First-principles data

Within PET-OMat-S (machine-learned potential), ordered Al0.25In0.75P0.25As0.5Sb0.25 (space group Amm2) is found to have an atomic volume of 23.3 Å³ per atom.
ordered In0.5Ga0.5N (space group Cm) was studied in PBE, where its average nearest-neighbor distance around In (CN = 4) equals 2.157 angstrom.
Within PBE, the (010) facet of FeCoB2 (space group P2_1/m) (d_slab = 9.0 Å) is found to have a mean nearest-neighbour distance of 1.934 angstrom, a slab thickness d between the centres of the outermost atoms of 7.427 angstrom and a minimum interatomic distance of 1.774 angstrom.
Within PBEsol, a neutral nitrogen-site vacancy (site 3 of 4) in ordered In0.75Ga0.25N (space group P3m1) (32-site supercell) is found to have an average outward relaxation of the first-neighbor shell around the defect of -0.004 angstrom and a max. displacement of host atoms of 0.333 angstrom.
Within PET-OMAD-S (machine-learned potential), a neutral molybdenum-on-niobium antisite defect in NbMoAl10 (space group R-3) (48-atom supercell, elemental reference states) is found to have a ΔE_f of 0.07 eV.
The neutral lithium self-interstitial in ordered LiTa0.5Nb0.5O3 (space group R3) (40-site supercell) was studied in r2SCAN (remark: doubtful), where its net spin magnetic moment per cell equals 0.014 Bohr magnetons and its highest spin moment of any atom equals 0.002 Bohr magnetons.
A freestanding sheet of PdNb2Se3S3 was studied in r2SCAN (remark: doubtful), where its electron work function equals 5.27 eV.
Within PBEsol, wurtzite SnC (remark: doubtful: it includes the strain energy of another functional's geometry) is found to have a heat of formation of 0.76 eV per atom.
Ti3CN2 (space group P-3m1) was studied in PBE, where its single-crystal elastic constant C33 equals 503.1 GPa, its single-crystal elastic constant C44 equals 201.2 GPa, its ν (Hill average) equals 0.212, its aggregate compressional wave velocity V_P equals 10.03 km s⁻¹, its polycrystalline transverse sound velocity equals 6.067 km s⁻¹ and its θ_D^el equals 933.9 K.
The (0001) facet of hcp Li (space group P6_3/mmc) (d_slab = 10.2 Å) was studied in LDA (remark: doubtful: it includes the strain energy of another functional's geometry), where its γ_surf equals 0.55 J/m².
Within r2SCAN, a neutral phosphorus-site vacancy (5-fold site) in orthorhombic WP2 (36-site supercell) is found to have a density of electronic states g(E) within roughly 0.4 eV on either side of the Fermi level of 0.301 states/eV per atom.
Experimentally, GaN (P63mc) has an ionisation energy of 7.5 eV (p-type; sum of electron affinity and band gap). The (110) facet of zincblende GaN (space group F-43m) (d_slab = 9.7 Å) was studied in PBE0@PBE, where its E_vac − E_VBM equals 7.02 eV.